Computed values

Formula, Case, Method, Remark, ¹⁷O QCC (C_Q) [MHz]
non-crystalline In-Ga oxide of metal composition In:Ga = 2:1, "O atom (bonded to 3 In at 2.08 to 2.19 Å), quenched structure 8, no defects", LAK on r2SCAN geometries, such values missed their lab check; a learned potential made the glass, 2.29